Calculated properties

| compound | symmetry | system | functional | remark | result |
|---|---|---|---|---|---|
| oxygen–iodine neutral-atom pair in isolation | - | state: lowest found, energy reference: free atoms | scalar-relativistic Hartree-Fock | not checked against measurements | interatomic potential at 1.8 Å 0.165 eV |
| zinc blende gallium monoarsenide | - | Ga-site Ag (Ag_Ga), N_defect = 1e20 cm^-3, charge state -2, free-carrier scattering omitted | r2SCAN + T-matrix and Boltzmann transport | this method missed its lab check on dopants that give free carriers; the defect's scattering is probably a little low | LTC at 300 K with a 20 nm boundary MFP 5.38 W m⁻¹ K⁻¹; LTC at 300 K with a 100 nm boundary MFP 10.2 W m⁻¹ K⁻¹; LTC at 300 K with a 1000 nm boundary MFP 16.9 W m⁻¹ K⁻¹ |
| amorphous SiO2 with 4.1 OH per nm² | - | methoxo(methyl)bis(methylcyclopentadienyl)hafnium adsorbed on a full inhibitor layer of butylphosphonic acid (bound by BuPO3H2 + OH* → PC4H10O3* + H2O; 3.4 per nm²), 1.45 nm² cell, gas at 10 Pa | transition-state theory on ωB97M-V//r2SCAN+rVV10 | not checked against measurements; one patch of a glass that a learned potential made; the slab has a lower form; with estimated vibrations | base-10 logarithm of the equilibrium fractional coverage of the intact adsorbate at 250 °C, without reactions -5.7 |
| SiI₂OC(CH₃)(CHC(CH₃)(O)) adsorbed on Si-terminated CoSi₂(111) | - | - | RPBE//rev-vdW-DF2 | the same calculation in rev-vdW-DF2 missed its lab check | ΔE_form against gas-phase CH₄, H₂O, SiH₄, HI and H₂ 4.69 eV |
| aluminum–platinum neutral-atom pair in isolation | - | state: lowest found, energy reference: free atoms | scalar-relativistic r2SCAN | not checked against measurements; lacks spin-orbit coupling, which matters here | interatomic potential at 1.5 Å 7.506 eV; interatomic potential at 1.6 Å 2.714 eV; interatomic potential at 1.8 Å -2.294 eV; interatomic potential at 2 Å -4.053 eV |
| H-saturated Si₀.₅Ge₀.₅(100)-(2×1) with one H per dimerized surface atom | - | band of the symmetric C-H stretch of CH3 bonded to N (6 modes per cell) at the reacting site after the step Si-H* + Hf(NMe2)4 → Si-Hf(NMe2)3* + HNMe2, cell covering 1.2 square nanometres | r2SCAN+rVV10 | not checked against measurements; this method's intensities are noisy on Si and Ge, and weak ones by twofold or more; one random arrangement of the alloy; the product may have lower forms | IR intensity per cell with the field normal to the surface 68 km/mol |
| an N dangling bond (backed by two Si) with S in place of the N near the interface of SiO2 on Si3N4 | - | 6.0 Å into the amorphous Si3N4 from interface 2 | DFT-r2SCAN | one site in one model; shallow levels aren't counted | stable charge state across the a-Si₃N₄ band gap 0.00 e |
| bare Mo(110) surface | - | reaction Mo(NMe2)4 → Mo(NMe2)3* + NMe2* (Mo(NMe2)4 = tetrakis(dimethylamido)molybdenum) at a full inhibitor layer of acetylacetone (enol) (bound by Hacac → C5H7O2* + ½ H2; 3.3 per nm²), less one molecule per cell,, cell footprint 1.54 nm², gas pressure set to 10 Pa | transition-state theory on rev-vdW-DF2//r2SCAN+rVV10 | not checked against measurements; a structure isn't fully relaxed; from a constrained structure, not a true saddle; with estimated vibrations | decadic logarithm of the rate coefficient in s⁻¹ for reaction out of the adsorbed state at 250 °C -7.8 |
| gas-phase reaction SnH2(PH3) → SnH2 + PH3 | - | - | a collision-limit estimate on CCSD(T)//PBE0-D3(BJ) | not checked against measurements | log10(k∞,max/s⁻¹) at 200 °C 9.9; log10(k∞,max/s⁻¹) at 300 °C 10.9; log10(k∞,max/s⁻¹) at 400 °C 11.7 |
| the gas-phase reaction ReF4 → ReF3 + F | - | - | a collision-limit estimate on ωB97M(2)//PBE0-D3(BJ) | not checked against measurements | log10(k∞,max/s⁻¹) at 200 °C -32.7; log10(k∞,max/s⁻¹) at 300 °C -24.0; log10(k∞,max/s⁻¹) at 400 °C -17.9 |
| 3-hexyne adsorbed on Si(100)-(2×1), with one H on each dimer atom | - | intact molecule, surface coverage 0.85 nm^-2 | r2SCAN+rVV10 | at best metastable, as a reacted form is lower in r2SCAN+rVV10 | surface deformation energy 0.00 eV; E(adsorbate in adsorbed geometry) − E(relaxed free adsorbate) 0.00 eV; interaction energy of the strained adsorbate and surface in the distortion/interaction analysis -0.36 eV; nonlocal dispersion component of E_ads -0.29 eV |
| gas-phase reaction Sn(OEt)4 → Sn(OH)(OEt)3 + C2H4 | - | - | CCSD(T)//PBE0-D3(BJ) | not checked against measurements | molar enthalpy of reaction, Δ_rH_m, at 298 K 53.4 kJ/mol |
| CHCHCCHO on Ru(101̄5) | - | - | rev-vdW-DF2 | this method missed its lab check | formation energy E_f with respect to gaseous CH₄, H₂O and H₂ 3.12 eV |
| gaseous CoCl2(OH2) | - | - | ωB97M-V//PBE0-D3(BJ) | - | ground-state 2S+1 4 |
| aqueous cleavage of the Si-N bond of SiH-NH at a corner of the cage Si4(NH)6, whose other corners bear H (a cluster model of silicon nitride) by acid hydrolysis with H3O⁺ | - | with 3 extra explicit water molecules and 1 M etchant, via an associative route | r2SCAN-D4/SMD//B3LYP-D4 | this method missed its lab check; no saddle was found, so a constrained structure stands in for it | ΔG of TS1 for Si-O bond formation at 25 °C with respect to the separate reactants 0.3 kJ/mol |
| the reaction CH3I* → CH3* + I* on N/Ti-terminated TiN(100) | - | - | harmonic transition-state theory on rev-vdW-DF2 | this method missed its lab check on barriers | log10(k_f/s⁻¹) at 200 °C 10.0; log10(k_f/s⁻¹) at 300 °C 10.5; log10(k_f/s⁻¹) at 400 °C 10.8; log10 of the backward rate constant in site⁻¹ s⁻¹ at 300 °C and unit coverages -1.8; log10 of the probability of reaction per surface impingement from the gas at 300 °C -0.5 |
| HfO₂(001) (monoclinic, clean surface) | - | ordered monolayer of the amine C6H7N (R-NH2 → RNH2*, R = phenyl), Γ = 2.53 molecules nm⁻², 2/cell | rev-vdW-DF2 | this kind of calculation missed its lab check; such changes were mostly too negative; includes a rearrangement of the surface | coating-induced vacuum level shift without band bending -1.51 eV |
| added Mo atom in a-TiO₂ | - | averaged over cells with only the lowest-energy site of each counted | r2SCAN+rVV10 on r2SCAN geometries | not checked against measurements; a learned potential made the glass; charge or spin leaves the guest in some cells | (+5/+4) transition level above the valence band 2.21 eV; (+4/+3) transition level above the valence band 2.42 eV |
| the 180° domain wall on (110) in tetragonal BaTiO3 | - | at -1.5% biaxial strain across the polar axis | HSE06 on r2SCAN+rVV10 geometries | not checked against measurements | σ_DW 22.9 mJ/m² |
| TiO₂ (rutile) | - | I4̄ film, (001) orientation, epitaxially clamped to MoO₂ | DFT-PBEsol | not checked against measurements | strain energy referenced to the fully relaxed, stress-free cell 134.0 meV per formula unit; ½(σ_11 + σ_22) in the film plane (positive when tensile) 9.0 GPa; biaxial misfit strain (+ tensile, − compressive) 5.49 % |
| CHCHCH on Co(0001) | - | - | rev-vdW-DF2 | - | net Bader charge of the adsorbate -0.82 e; ΔWF on adsorption, 0.85 nm² per adsorbate -0.57 eV; top harmonic vibrational frequency of the adsorbed species 2987 cm^-1 |
| 4H-carborundum | P6₃mc, #186 | complex formed by a Si-site vacancy and a Si-site vacancy (V_Si–V_Si), kk configuration on Si sites, total magnetic moment 3 μ_B for q = -1 and 4 μ_B for q = -2 | DFT-r2SCAN | the same atoms are lower as another defect; the spin is unsure; the pair isn't bound at some charges | total mass-weighted distortion ΔQ (-1/-2) 3.31 amu^½ Å; max. atomic displacement, -1/-2 0.46 Å |
| m-phase HfO₂ (P21/c), uncompensated V_O site fraction 3.12% | - | coherent with the polar phase's (001) plane at +2% biaxial strain, in its own energetically preferred orientation, Hf₃₂O₆₂ simulation cell | DFT (LDA) | not checked against measurements | smallest pseudocubic lattice constant 5.065 Å; intermediate pseudocubic lattice parameter 5.073 Å; largest of the three pseudocubic cell lengths 5.286 Å |
| InGaZnO₄ in the amorphous state | - | O atom (bonded to 2 In, 1 Ga and 1 Zn at 2.02 to 2.27 Å), defect-free, melt-quenched sample 7 | DFT-r2SCAN | such values missed their lab check; a learned potential made the glass | C_Q(¹⁷O) 2.83 MHz; quadrupole asymmetry parameter η 0.58 |